Task: estimate the DFT (r2SCAN) result for Ba₂SnRuO₆ in Fm3̄m, no. 225.
Answer: largest magnetic moment from the spin density integrated over an atomic sphere 1.11 μ_B

Task: estimate the r2SCAN+rVV10 result for uranium oxytribromide (UOBr₃) in P4₂/mnm, no. 136.
Answer: largest magnetic moment from the spin density integrated over an atomic sphere 0.93 μ_B and energy change from the most favourable altermagnetic order to the most favourable competing order -8.3 meV per magnetic atom

Task: estimate the DFT (r2SCAN) result for CoPt₆Cu in P4/mmm, no. 123.
Answer: largest magnetic moment from the spin density integrated over an atomic sphere 2.33 μ_B

Q: What does r2SCAN+rVV10 give for Na3ScPa2Te6 in C2/m?
A: The largest magnetic moment from the spin density integrated over an atomic sphere is 1.38 μ_B.